First-principles data

Zr2Zn3Al (111) surface (space group Pmm2)
functional: PET-MAD
MLIP molecular adsorption energy of CH4 (MLIP-relaxed structures): -0.44 eV